{"compound": "monoclinic Al₂Ca₃N₄", "space_group": "C2/c", "method": "DFT-r2SCAN", "κ_L along a at 300 K (BTE, r2SCAN) [W/(m·K)]": 5.45, "phonon thermal conductivity along b at 300 K from r²SCAN Boltzmann transport calculations [W/(m·K)]": 5.50, "c-axis lattice thermal conductivity at 300 K from the Boltzmann transport equation with r2SCAN [W/(m·K)]": 6.41, "Λ_50 at 300 K (phonon BTE, r2SCAN) [nm]": 43.6, "isotope-pure κ_ph at T = 300 K, averaged over directions (BTE, r2SCAN) [W/(m·K)]": 5.84, "fractional four-phonon contribution to the inverse lifetime of heat-carrying phonons at 300 K from Boltzmann transport theory at the r2SCAN level [%]": 8.5}
{"compound": "zinc aluminate spinel", "space_group": "Fd-3m", "method": "DFT-r2SCAN", "κ_L along a at 300 K (BTE, r2SCAN) [W/(m·K)]": 29.10, "phonon thermal conductivity along b at 300 K from r²SCAN Boltzmann transport calculations [W/(m·K)]": 29.10, "c-axis lattice thermal conductivity at 300 K from the Boltzmann transport equation with r2SCAN [W/(m·K)]": 29.10, "Λ_50 at 300 K (phonon BTE, r2SCAN) [nm]": 108.3, "isotope-pure κ_ph at T = 300 K, averaged over directions (BTE, r2SCAN) [W/(m·K)]": 29.94, "fractional four-phonon contribution to the inverse lifetime of heat-carrying phonons at 300 K from Boltzmann transport theory at the r2SCAN level [%]": 3.0, "lab value": "thermal conductivity = 27.3 W/(m K) (ceramic, 97.0% dense, xenon flash)"}
{"compound": "monoclinic AsBe₂P₃Si₂", "space_group": "C2", "method": "DFT-r2SCAN", "κ_L along a at 300 K (BTE, r2SCAN) [W/(m·K)]": 83.94, "phonon thermal conductivity along b at 300 K from r²SCAN Boltzmann transport calculations [W/(m·K)]": 80.34, "c-axis lattice thermal conductivity at 300 K from the Boltzmann transport equation with r2SCAN [W/(m·K)]": 84.93, "Λ_50 at 300 K (phonon BTE, r2SCAN) [nm]": 561.8, "isotope-pure κ_ph at T = 300 K, averaged over directions (BTE, r2SCAN) [W/(m·K)]": 83.19, "fractional four-phonon contribution to the inverse lifetime of heat-carrying phonons at 300 K from Boltzmann transport theory at the r2SCAN level [%]": 5.0}
{"compound": "cubic K₂O₆SbTa", "space_group": "P23", "method": "DFT-r2SCAN", "κ_L along a at 300 K (BTE, r2SCAN) [W/(m·K)]": 1.38, "phonon thermal conductivity along b at 300 K from r²SCAN Boltzmann transport calculations [W/(m·K)]": 1.38, "c-axis lattice thermal conductivity at 300 K from the Boltzmann transport equation with r2SCAN [W/(m·K)]": 1.38, "Λ_50 at 300 K (phonon BTE, r2SCAN) [nm]": 15.8, "isotope-pure κ_ph at T = 300 K, averaged over directions (BTE, r2SCAN) [W/(m·K)]": 1.38, "fractional four-phonon contribution to the inverse lifetime of heat-carrying phonons at 300 K from Boltzmann transport theory at the r2SCAN level [%]": 9.8}
{"compound": "InAs (indium arsenide)", "method": "r²SCAN+rVV10", "κ_L along a at 300 K (BTE, r2SCAN) [W/(m·K)]": 26.85, "phonon thermal conductivity along b at 300 K from r²SCAN Boltzmann transport calculations [W/(m·K)]": 26.85, "c-axis lattice thermal conductivity at 300 K from the Boltzmann transport equation with r2SCAN [W/(m·K)]": 26.85, "Λ_50 at 300 K (phonon BTE, r2SCAN) [nm]": 431.0, "isotope-pure κ_ph at T = 300 K, averaged over directions (BTE, r2SCAN) [W/(m·K)]": 26.91, "fractional four-phonon contribution to the inverse lifetime of heat-carrying phonons at 300 K from Boltzmann transport theory at the r2SCAN level [%]": 24.0, "lab value": "thermal conductivity = 0.273 W/(cm K) (300 K, lattice part), thermal conductivity = 27 W/(m K) (zincblende, 298 K)"}
{"compound": "trigonal AgNaO₈Sc₂Zn₄", "space_group": "P-3m1", "method": "DFT-r2SCAN", "κ_L along a at 300 K (BTE, r2SCAN) [W/(m·K)]": 16.20, "phonon thermal conductivity along b at 300 K from r²SCAN Boltzmann transport calculations [W/(m·K)]": 16.20, "c-axis lattice thermal conductivity at 300 K from the Boltzmann transport equation with r2SCAN [W/(m·K)]": 5.00, "Λ_50 at 300 K (phonon BTE, r2SCAN) [nm]": 31.2, "isotope-pure κ_ph at T = 300 K, averaged over directions (BTE, r2SCAN) [W/(m·K)]": 13.15, "fractional four-phonon contribution to the inverse lifetime of heat-carrying phonons at 300 K from Boltzmann transport theory at the r2SCAN level [%]": 9.1}
{"compound": "K2NaTlZn6O8", "space_group": "P1", "method": "DFT-r2SCAN", "κ_L along a at 300 K (BTE, r2SCAN) [W/(m·K)]": 0.80, "phonon thermal conductivity along b at 300 K from r²SCAN Boltzmann transport calculations [W/(m·K)]": 0.80, "c-axis lattice thermal conductivity at 300 K from the Boltzmann transport equation with r2SCAN [W/(m·K)]": 1.19, "Λ_50 at 300 K (phonon BTE, r2SCAN) [nm]": 1.9, "isotope-pure κ_ph at T = 300 K, averaged over directions (BTE, r2SCAN) [W/(m·K)]": 0.90, "fractional four-phonon contribution to the inverse lifetime of heat-carrying phonons at 300 K from Boltzmann transport theory at the r2SCAN level [%]": 21.0}
{"compound": "monoclinic Ca₃P₁₄Si₈", "space_group": "P2₁/c", "method": "DFT-r2SCAN", "κ_L along a at 300 K (BTE, r2SCAN) [W/(m·K)]": 2.82, "phonon thermal conductivity along b at 300 K from r²SCAN Boltzmann transport calculations [W/(m·K)]": 2.24, "c-axis lattice thermal conductivity at 300 K from the Boltzmann transport equation with r2SCAN [W/(m·K)]": 3.75, "Λ_50 at 300 K (phonon BTE, r2SCAN) [nm]": 45.8, "isotope-pure κ_ph at T = 300 K, averaged over directions (BTE, r2SCAN) [W/(m·K)]": 2.95, "fractional four-phonon contribution to the inverse lifetime of heat-carrying phonons at 300 K from Boltzmann transport theory at the r2SCAN level [%]": 8.0}
{"compound": "orthorhombic Be₆O₈Si", "space_group": "Cmc2₁", "method": "DFT-r2SCAN", "κ_L along a at 300 K (BTE, r2SCAN) [W/(m·K)]": 81.87, "phonon thermal conductivity along b at 300 K from r²SCAN Boltzmann transport calculations [W/(m·K)]": 67.58, "c-axis lattice thermal conductivity at 300 K from the Boltzmann transport equation with r2SCAN [W/(m·K)]": 124.29, "Λ_50 at 300 K (phonon BTE, r2SCAN) [nm]": 192.6, "isotope-pure κ_ph at T = 300 K, averaged over directions (BTE, r2SCAN) [W/(m·K)]": 92.24, "fractional four-phonon contribution to the inverse lifetime of heat-carrying phonons at 300 K from Boltzmann transport theory at the r2SCAN level [%]": 2.0}
{"compound": "Ba2SiSb4", "space_group": "P-1", "method": "DFT-r2SCAN", "remark": "without scattering by electrons; metallic, and in good metals electrons carry most of the heat; the lattice part leaves out scattering by electrons, so may be too high", "κ_L along a at 300 K (BTE, r2SCAN) [W/(m·K)]": 1.00, "phonon thermal conductivity along b at 300 K from r²SCAN Boltzmann transport calculations [W/(m·K)]": 1.42, "c-axis lattice thermal conductivity at 300 K from the Boltzmann transport equation with r2SCAN [W/(m·K)]": 1.00, "isotope-pure κ_ph at T = 300 K, averaged over directions (BTE, r2SCAN) [W/(m·K)]": 1.16, "LTC in the direction of easiest heat flow at 300 K from the phonon Boltzmann equation at the r2SCAN level [W/(m·K)]": 1.46}
{"compound": "β-HfMo2O8", "space_group": "C2/c", "method": "DFT-r2SCAN", "κ_L along a at 300 K (BTE, r2SCAN) [W/(m·K)]": 2.44, "phonon thermal conductivity along b at 300 K from r²SCAN Boltzmann transport calculations [W/(m·K)]": 1.95, "c-axis lattice thermal conductivity at 300 K from the Boltzmann transport equation with r2SCAN [W/(m·K)]": 2.61, "Λ_50 at 300 K (phonon BTE, r2SCAN) [nm]": 13.1, "isotope-pure κ_ph at T = 300 K, averaged over directions (BTE, r2SCAN) [W/(m·K)]": 2.45, "fractional four-phonon contribution to the inverse lifetime of heat-carrying phonons at 300 K from Boltzmann transport theory at the r2SCAN level [%]": 19.3}
{"compound": "Pt2SeS", "space_group": "P-4m2", "method": "DFT-r2SCAN", "κ_L along a at 300 K (BTE, r2SCAN) [W/(m·K)]": 51.55, "phonon thermal conductivity along b at 300 K from r²SCAN Boltzmann transport calculations [W/(m·K)]": 51.55, "c-axis lattice thermal conductivity at 300 K from the Boltzmann transport equation with r2SCAN [W/(m·K)]": 43.54, "Λ_50 at 300 K (phonon BTE, r2SCAN) [nm]": 225.0, "isotope-pure κ_ph at T = 300 K, averaged over directions (BTE, r2SCAN) [W/(m·K)]": 49.90, "fractional four-phonon contribution to the inverse lifetime of heat-carrying phonons at 300 K from Boltzmann transport theory at the r2SCAN level [%]": 8.8}